With r²SCAN+rVV10, we obtain for a loss peak (mostly the O-H stretch of weakly hydrogen-bonded OH bonded to Si) in the infrared difference spectrum (after less before, reacting groups only, field normal to the surface, 20 cm-1 line width) of the step Zr-O-H* + HfCl4 → Zr-O-HfCl3* + HCl (earlier: ZrCl4 binds at O-H and loses Cl as HCl, then H2O replaces the grafted group's Cl with OH, releasing HCl (three times)) on low-cristobalite SiO2(101) (single-silanol coverage: 4.9 nm⁻²) (1.6 nm² cell) (remark: such values missed their lab check in r2SCAN+rVV10; the product may have lower forms) a harmonic wavenumber of 3752 cm-1.